First-principles data

Task: estimate the DFT-r2SCAN result for Sn<sub>3</sub>Si<sub>6</sub>C (space group Imm2) (remark: without LO-TO splitting).
Answer: highest zone-center phonon 488 cm⁻¹

Q: What does DFT-HSE06 give for NbWSi (space group Pnma) (remark: without LO-TO splitting)?
A: The highest zone-center phonon is 462 cm⁻¹.

Task: estimate the DFT-r2SCAN result for AlWO<sub>4</sub> (space group C2/m) (-0.5% biaxial strain in the (010) plane) (remark: without LO-TO splitting).
Answer: highest zone-center phonon 907 cm⁻¹

Task: estimate the DFT-r2SCAN result for Ba<sub>2</sub>NF (space group R-3m) (remark: without LO-TO splitting).
Answer: highest zone-center phonon 391 cm⁻¹